Calculated properties

| crystal | symmetry | method | result |
|---|---|---|---|
| Hf3Se | I-4, No. 82 | DFT (r2SCAN) | density of states at the Fermi level with spin-orbit coupling 0.62 per eV per atom |
| Au2La3Sn4 | C2/m, No. 12 | DFT (r2SCAN) | density of states at the Fermi level with spin-orbit coupling 0.59 per eV per atom |
| ScHfAg4 | P4/mmm | DFT (r2SCAN) | density of states at the Fermi level with spin-orbit coupling 0.28 per eV per atom |
| Ga3N3Ta2V4 | C2/c, No. 15 | DFT (r2SCAN) | density of states at the Fermi level with spin-orbit coupling 0.43 per eV per atom |
| I8LiSn3 | R-3m, No. 166 | r2SCAN+rVV10 | density of states at the Fermi level with spin-orbit coupling 0.74 per eV per atom |
| HfTi3Al3 | P63/m | DFT (r2SCAN) | density of states at the Fermi level with spin-orbit coupling 0.48 per eV per atom; atomization energy per atom with SOC 4.76 eV per atom |
| HfRhIn | P-62m | DFT (r2SCAN) | density of states at the Fermi level with spin-orbit coupling 0.48 per eV per atom |
| Y2Ir9B6 | P6/mmm | DFT (r2SCAN) | density of states at the Fermi level with spin-orbit coupling 0.18 per eV per atom; atomization energy per atom with SOC 6.68 eV per atom |